Computed values

At the ωB97M-V/SMD//B3LYP-D4 level, the cleavage of the Sn–O bond by aqueous HF₂⁻ in the Sn(OH)₃-OSn(OH)₃ cluster model of SnO₂ (no further explicit waters, etchant at 1 mol/L, a path on which the metal first binds the new group) (remark: this method missed its lab check; includes the metal's uptake of water; the metal may hold too few waters; with so few waters the separated reactants lie too high, so the etchant seems too reactive; forms with a further bridge, which can be much lower, were left out) shows a ΔEel(INT1, bond intact, new non-aqua ligand on the metal) vs. separated reactants of -108.1 kJ/mol, a ΔE‡_elec (separated reactants → TS2, Sn–F bond formation) of -81.7 kJ/mol, a second-intermediate electronic energy (bond not yet cleaved, incoming non-water group coordinated to the metal, zero at infinitely separated reactants) of -156.9 kJ/mol and an electronic energy of TS3 (H transfer) relative to the separated reactants of -92.8 kJ/mol.
According to ωB97M-V/SMD//B3LYP-D4, the aqueous cleavage of the Si-Ge bond of SiF3-Ge(GeH3)3 (a cluster model of SiGe) by F⁻ (3 further explicit waters, etchant at 1 mol/L, associative path) (remark: this method missed its lab check) has an electronic energy change from the separated reactants to the first intermediate (adduct) of -95.0 kJ/mol, a ΔE‡_elec (separated reactants → TS2, Si–O bond formation) of -80.3 kJ/mol, an electronic energy of the adduct intermediate IM2 with respect to the separated reactants of -101.0 kJ/mol, an electronic energy of the third transition state (Si–Ge bond breaking) with respect to the separated reactants of -73.6 kJ/mol, an E_rel(Int3) vs. separated reactants, bond broken, new group on the centre of -77.8 kJ/mol and an electronic energy of the fourth transition state (hydrogen transfer) relative to the isolated reactants of -72.3 kJ/mol.